First-principles data

compound & symmetry & case & functional & remark & result \\
\hline
nickel monosilicide & #62 & (100) cleavage, MnP-type structure, axes b < a < c, cut between atomic planes 0.87 Å apart, with Ni outermost on one side and Si on the other & PBEsol on rescaled r2SCAN geometries & not checked against measurements; may be of another magnetic state & relaxed work of separation (both faces together, in the 1×1 cell) 4.92 J/m² \\
CpTiCl3* + Al(CH3)2Cl* → CpTiCl2* + Al(CH3)2Cl2* on the Al-terminated Al3Ti(110) surface & - & - & harmonic transition-state theory on optB88-vdW//rev-vdW-DF2 & the same calculation in rev-vdW-DF2 missed its lab check on barriers; an adsorbate has partly split; only an estimate, as no saddle converged & log10 of the forward rate constant in s⁻¹ (200 °C, per site at unit coverages) 11.7; log10 of the forward rate constant in s⁻¹ (300 °C, per site at unit coverages) 11.5; log10 of the forward rate constant in s⁻¹ (400 °C, per site at unit coverages) 11.4 \\
pair of neutral He and Ti atoms in vacuum & - & lowest electronic state found, unrestricted calculation & scalar-relativistic r2SCAN & - & net number of unpaired spins (1.2 Å apart) 4; net number of unpaired spins (1.3 Å apart) 4; net number of unpaired spins (1.4 Å apart) 4; net number of unpaired spins (1.5 Å apart) 4; net number of unpaired spins (1.6 Å apart) 4; net number of unpaired spins (1.8 Å apart) 4 \\
gas-phase dissociative ionization e⁻ + AcOEt → CH3CH2OCO + CH3⁺ + 2 e⁻ & - & parent molecule: ethyl acetate & ωB97M-V//ωB97X-D3(BJ) & - & thermochemical threshold energy at 0 K 13.77 eV \\
B2 ruthenium aluminide & - & - & PBEsol & not checked against measurements & Fermi surface area summed over both spins 55.2 Å⁻²; mean Fermi velocity 7.02 ×10⁵ m/s; density of states at the Fermi level 0.793 states/(eV atom) \\
cleavage of the Si–O bond in Si(CH3)3-OSiH3, a molecular model of low-k organosilicate glass, by the HF2⁻ ion in water & - & associative pathway, 3 additional explicit waters, etchant concentration 1 mol/L & PBE0-D3(BJ)/SMD//B3LYP-D4 & this method missed its lab check & Gibbs energy of the reactant complex relative to the separated reactants (25 °C) 31.4 kJ/mol; Gibbs energy of the first transition state relative to the separated reactants (Si-F forms, 25 °C) 93.8 kJ/mol; Gibbs energy of the intermediate relative to the separated reactants (adduct, 25 °C) 87.8 kJ/mol; Gibbs energy of the product complex relative to the separated reactants (25 °C) 31.5 kJ/mol \\
Cu at the Mo(110)/TiN(111) coincidence interface with N-terminated TiN & - & most stable solute position, Γ = 1/0.98 atoms/nm², 14:13 interface supercell, twisted by 0.8°, TiN lattice strained 0.2% and -2.7% & r²SCAN & an idealized interface, with no sites tried inside the TiN & shortest Cu-Mo distance from the solute 2.67 Å; Bader charge of the Cu solute -0.40 e; Voronoi volume of the Cu solute 16.0 Å³ \\
LaRu3B2 & P6/mmm & r2SCAN structure & HSE06 + Boltzmann transport with a constant mean free path & the same calculation in r2SCAN missed its lab check & apparent carrier density from the size of the mean Hall coefficient at 295 K 6.76 ×10²² cm⁻³; Hall mobility at 295 K per nm of mean free path 0.875 cm²/(V s) \\
CHCHCHC + O → CCHCHC + OH reaction with all species adsorbed on Rh(211) & - & - & rev-vdW-DF2 & not checked against measurements & reaction energy (each species adsorbed separately) -0.22 eV \\
ZnO:Zr (P6_3mc, N_Zr = 8.8×10²⁰ cm⁻³, substitutional on 2.08% of the Zn sublattice) & - & regularly spaced neutral dopants, constrained to the pristine r2SCAN cell, no SO coupling & HSE06 on r2SCAN geometries & this method missed its lab check & optical effective mass along c (undoped host with as many electrons in rigid bands) 0.482 m_e; optical effective mass perpendicular to c (undoped host with as many electrons in rigid bands) 0.501 m_e \\
the gas-phase dissociative ionization e⁻ + NbO2(OH) → NbO2⁺ + OH + 2 e⁻ & - & - & CCSD(T)//ωB97X-D3(BJ) & not checked against measurements; some of this molecule's thresholds have a large triples correction & thermochemical threshold energy at 0 K 12.70 eV \\
bare α-quartz SiO2(0001), closed by siloxane bridges & - & etch step (*O)4Si + HF(g) + HF(g) → (*O)3SiF + *OH + HF(g) (HF breaking the Si-O back bond, with a second HF as the proton's relay), A_cell = 1.44 nm² & r2SCAN+rVV10 & - & length of the new Si-F bond in the product 1.57 Å; length of the new O-H bond in the product 0.97 Å \\
HF adsorbed on Ir(111), with a quarter layer of O in fcc hollows (2×2) & - & coverage 0.98 per nm², reacted: split into F (on Ir) and H (on O), 1 F-H bond opened & vdW-DF2 & not checked against measurements; other products may be lower & reactive adsorption energy from the gas (negative if exothermic) -0.25 eV \\
tetragonal STO & - & substitutional Cu impurity at the Ti site (Cu_{Ti}), charge -2, spin 1/2, about C1 symmetry, nucleus: Ti with 6 O at 1.80 to 2.06 Å, 3.86 Å from the atom with the most spin & HSE06 & hardly checked against measurements for such a metal; some of the distortion may be the host's own & principal ⁴⁷Ti hyperfine value (smallest in size) -2.62 MHz; principal ⁴⁷Ti hyperfine value (middle in size) -2.67 MHz; principal ⁴⁷Ti hyperfine value (largest in size) -3.68 MHz; core-polarization part of the isotropic ⁴⁷Ti hyperfine coupling 0.20 MHz \\
β-Si3N4(0001) with 6.0 NH2 and 6.0 NH per nm² & - & etch step (*N)2(*NH)SiF + H2S(g) → (*N)2SiF(SH)···*NH2 (H2S adding across the Si-N back bond (to *NH)), 1.50 nm² cell & r2SCAN+rVV10 & - & length of the new Si-S bond in the product 2.40 Å; length of the new N-H bond in the product 1.05 Å \\
reaction Ru(C6H6)(chd)* → Ru(cyclo[CCHCHCHCHCH])(chd)* + H* on Ru(0001) precovered with 1.3 C6H6 per nm² & - & 1.59 nm² cell, chd: 1,3-cyclohexadiene & harmonic transition-state theory on optB88-vdW//rev-vdW-DF2 & the same calculation in rev-vdW-DF2 missed its lab check on clean surfaces' barriers; the barrier may be too high, as the path starts above the reactants' lowest state & log10 of the forward rate constant in s⁻¹ (200 °C) 7.4; log10 of the forward rate constant in s⁻¹ (300 °C) 8.3; log10 of the forward rate constant in s⁻¹ (400 °C) 9.0; log10 of the backward rate constant in s⁻¹ (300 °C, per site at unit coverages) -12.0 \\